Calculations on Sr2Sc2Ge2O [I4/mmm] with DFT-r2SCAN yield a magnetic moment of 0.00 μ_B/atom.